Calculated properties

[r2SCAN + SOC] MgHgSn2P4 (I-4, tetragonal) (remark: The undoped crystal's own electrons and holes change the coefficient by 10 μV/K or more up to 10¹⁸ per cm³ at 900 K, and the second set's often at heavier doping and lower temperature too. Those values hang on the gap, and on giving electrons and holes the same relaxation time. r2SCAN usually makes a gap too narrow. HSE06 gives these bands a gap of 1.33 eV): a-axis electrical conductivity per relaxation time σ/τ of the undoped material at 600 K = 0.00034 ×10¹⁸ per Ω m s, a-axis electrical conductivity per relaxation time σ/τ of the undoped material at 900 K = 0.015 ×10¹⁸ per Ω m s, intrinsic c-axis conductivity per unit relaxation time (σc/τ) at T = 600 K = 0.00029 ×10¹⁸ per Ω m s, intrinsic c-axis conductivity per unit relaxation time (σc/τ) at T = 900 K = 0.013 ×10¹⁸ per Ω m s
[r2SCAN + SOC] gold monofluoride (P21/m, monoclinic) (remark: The undoped crystal's own electrons and holes change the coefficient by 10 μV/K or more up to 10²⁰ per cm³ at 300 K, up to 10²⁰ at 600 K and up to 10²⁰ at 900 K, and the second set's often at heavier doping and lower temperature too. Those values hang on the overlap, and on giving electrons and holes the same relaxation time. r2SCAN can close a real gap. HSE06 gives these bands a gap of 0.23 eV): 300 K conductivity-to-relaxation-time ratio (undoped) = 11 ×10¹⁸ per Ω m s, 600 K conductivity-to-relaxation-time ratio (undoped) = 17 ×10¹⁸ per Ω m s, 900 K conductivity-to-relaxation-time ratio (undoped) = 23 ×10¹⁸ per Ω m s
[r2SCAN + SOC] Zr2Ni2AlBi (I-42d, tetragonal) (remark: The undoped crystal's own electrons and holes change the coefficient by 10 μV/K or more up to 10¹⁹ per cm³ at 600 K and up to 10²⁰ at 900 K, and the second set's often at heavier doping and lower temperature too. Those values, of which some even have their sign reversed, hang on the gap, and on giving electrons and holes the same relaxation time. HSE06 gives these bands a gap of 0.68 eV): a-axis electrical conductivity per relaxation time σ/τ of the undoped material at 600 K = 0.029 ×10¹⁸ per Ω m s, a-axis electrical conductivity per relaxation time σ/τ of the undoped material at 900 K = 0.46 ×10¹⁸ per Ω m s, intrinsic c-axis conductivity per unit relaxation time (σc/τ) at T = 600 K = 0.021 ×10¹⁸ per Ω m s, intrinsic c-axis conductivity per unit relaxation time (σc/τ) at T = 900 K = 0.35 ×10¹⁸ per Ω m s
[r2SCAN + SOC] BaAl2Si2 (I4/mmm, tetragonal) (remark: The undoped crystal's own electrons and holes change the coefficient by 10 μV/K or more up to 10²¹ per cm³ at 300 K, up to 10²¹ at 600 K and up to 10²¹ at 900 K, and the second set's often at heavier doping and lower temperature too. Those values hang on the overlap, and on giving electrons and holes the same relaxation time. r2SCAN can close a real gap. HSE06 gives these bands no gap): 300 K conductivity-to-relaxation-time ratio (undoped) = 170 ×10¹⁸ per Ω m s, 600 K conductivity-to-relaxation-time ratio (undoped) = 170 ×10¹⁸ per Ω m s, 900 K conductivity-to-relaxation-time ratio (undoped) = 170 ×10¹⁸ per Ω m s
[HSE06 + SOC] CaBi2Te4 (R-3m, rhombohedral): 300 K conductivity-to-relaxation-time ratio (undoped) = 0.038 ×10¹⁸ per Ω m s, 600 K conductivity-to-relaxation-time ratio (undoped) = 0.46 ×10¹⁸ per Ω m s, 900 K conductivity-to-relaxation-time ratio (undoped) = 1.3 ×10¹⁸ per Ω m s
[HSE06 + SOC] SrNiC2 (Amm2, orthorhombic): intrinsic c-axis conductivity per unit relaxation time (σc/τ) at room temperature = 0.00013 ×10¹⁸ per Ω m s, intrinsic c-axis conductivity per unit relaxation time (σc/τ) at T = 600 K = 0.050 ×10¹⁸ per Ω m s, intrinsic c-axis conductivity per unit relaxation time (σc/τ) at T = 900 K = 0.48 ×10¹⁸ per Ω m s
[r2SCAN + SOC] Ag2HfTeO6 (R3) (remark: The undoped crystal's own electrons and holes change the coefficient by 10 μV/K or more up to 10¹⁹ per cm³ at 900 K, and the second set's often at heavier doping and lower temperature too. Those values, of which some even have their sign reversed, hang on the gap, and on giving electrons and holes the same relaxation time. r2SCAN usually makes a gap too narrow. HSE06 gives these bands a gap of 2.31 eV): 900 K conductivity-to-relaxation-time ratio (undoped) = 0.018 ×10¹⁸ per Ω m s
[r2SCAN + SOC] Bi2SnSe4 (R-3m, rhombohedral) (remark: The undoped crystal's own electrons and holes change the coefficient by 10 μV/K or more up to 10¹⁹ per cm³ at 300 K, up to 10²⁰ at 600 K and up to 10²⁰ at 900 K, and the second set's often at heavier doping and lower temperature too. Those values hang on the gap, and on giving electrons and holes the same relaxation time. r2SCAN usually makes a gap too narrow. HSE06 gives these bands a gap of 0.20 eV): a-axis electrical conductivity per relaxation time σ/τ of the undoped material at room temperature = 0.28 ×10¹⁸ per Ω m s, a-axis electrical conductivity per relaxation time σ/τ of the undoped material at 600 K = 2.1 ×10¹⁸ per Ω m s, a-axis electrical conductivity per relaxation time σ/τ of the undoped material at 900 K = 5.1 ×10¹⁸ per Ω m s, intrinsic c-axis conductivity per unit relaxation time (σc/τ) at room temperature = 0.16 ×10¹⁸ per Ω m s, intrinsic c-axis conductivity per unit relaxation time (σc/τ) at T = 600 K = 1.0 ×10¹⁸ per Ω m s, intrinsic c-axis conductivity per unit relaxation time (σc/τ) at T = 900 K = 2.4 ×10¹⁸ per Ω m s
[r2SCAN + SOC] LaBiO4 (C2/c) (remark: The undoped crystal's own electrons and holes change the coefficient by 10 μV/K or more up to 10¹⁸ per cm³ at 900 K, and the second set's often at heavier doping and lower temperature too. Those values hang on the gap, and on giving electrons and holes the same relaxation time. r2SCAN usually makes a gap too narrow. HSE06 gives these bands a gap of 2.49 eV): electrical conductivity per relaxation time σ/τ of the undoped material in its most conductive direction at 900 K = 0.0019 ×10¹⁸ per Ω m s, electrical conductivity divided by relaxation time (undoped, second-best conducting axis, 900 K) = 0.0013 ×10¹⁸ per Ω m s, undoped electrical conductivity over relaxation time along the third principal axis at 900 K = 0.0013 ×10¹⁸ per Ω m s
[HSE06 + SOC] ZnSnSbAs (Cc, monoclinic): undoped electrical conductivity over relaxation time along the third principal axis at room temperature = 7.5e-05 ×10¹⁸ per Ω m s, undoped electrical conductivity over relaxation time along the third principal axis at 600 K = 0.017 ×10¹⁸ per Ω m s, undoped electrical conductivity over relaxation time along the third principal axis at 900 K = 0.13 ×10¹⁸ per Ω m s
[HSE06 + SOC] defect chalcopyrite zinc gallium telluride: 900 K conductivity-to-relaxation-time ratio (undoped) = 0.00046 ×10¹⁸ per Ω m s
[HSE06 + SOC] HfTi2Ni4As4 (Pm): undoped electrical conductivity over relaxation time along the third principal axis at room temperature = 11 ×10¹⁸ per Ω m s, undoped electrical conductivity over relaxation time along the third principal axis at 600 K = 13 ×10¹⁸ per Ω m s, undoped electrical conductivity over relaxation time along the third principal axis at 900 K = 15 ×10¹⁸ per Ω m s
[r2SCAN + SOC] DyCuSn (P63mc, hexagonal) (remark: The undoped crystal's own electrons and holes change the coefficient by 10 μV/K or more up to 10²⁰ per cm³ at 300 K, up to 10²⁰ at 600 K and up to 10²¹ at 900 K, and the second set's often at heavier doping and lower temperature too. Those values, of which some even have their sign reversed, hang on the overlap, and on giving electrons and holes the same relaxation time. r2SCAN can close a real gap. In the DFT code and without spin-orbit coupling, HSE06 gives these bands no gap): 300 K conductivity-to-relaxation-time ratio (undoped) = 81 ×10¹⁸ per Ω m s, 600 K conductivity-to-relaxation-time ratio (undoped) = 81 ×10¹⁸ per Ω m s, 900 K conductivity-to-relaxation-time ratio (undoped) = 82 ×10¹⁸ per Ω m s
[r2SCAN + SOC] ZnIn3AsSe4 (P1, triclinic): 600 K conductivity-to-relaxation-time ratio (undoped) = 3.6e-05 ×10¹⁸ per Ω m s, 900 K conductivity-to-relaxation-time ratio (undoped) = 0.0033 ×10¹⁸ per Ω m s
[r2SCAN + SOC] open-framework Si (Si24) (Cmcm) (remark: The undoped crystal's own electrons and holes change the coefficient by 10 μV/K or more up to 10¹⁹ per cm³ at 900 K, and the second set's often at heavier doping and lower temperature too. Those values hang on the gap, and on giving electrons and holes the same relaxation time. r2SCAN usually makes a gap too narrow. HSE06 gives these bands a gap of 1.03 eV): a-axis electrical conductivity per relaxation time σ/τ of the undoped material at 600 K = 0.025 ×10¹⁸ per Ω m s, a-axis electrical conductivity per relaxation time σ/τ of the undoped material at 900 K = 0.40 ×10¹⁸ per Ω m s, σbb/τ at zero doping and T = 600 K = 0.0057 ×10¹⁸ per Ω m s, σbb/τ at zero doping and T = 900 K = 0.091 ×10¹⁸ per Ω m s, intrinsic c-axis conductivity per unit relaxation time (σc/τ) at T = 600 K = 0.0018 ×10¹⁸ per Ω m s, intrinsic c-axis conductivity per unit relaxation time (σc/τ) at T = 900 K = 0.033 ×10¹⁸ per Ω m s
[r2SCAN + SOC] Zr2TiNi3PdAs4 (Pm, monoclinic) (remark: The undoped crystal's own electrons and holes change the coefficient by 10 μV/K or more up to 10²⁰ per cm³ at 300 K, up to 10²¹ at 600 K and up to 10²¹ at 900 K, and the second set's often at heavier doping and lower temperature too. Those values, of which some even have their sign reversed, hang on the overlap, and on giving electrons and holes the same relaxation time. r2SCAN can close a real gap. HSE06 gives these bands no gap): undoped electrical conductivity over relaxation time along the third principal axis at room temperature = 8.6 ×10¹⁸ per Ω m s, undoped electrical conductivity over relaxation time along the third principal axis at 600 K = 12 ×10¹⁸ per Ω m s, undoped electrical conductivity over relaxation time along the third principal axis at 900 K = 14 ×10¹⁸ per Ω m s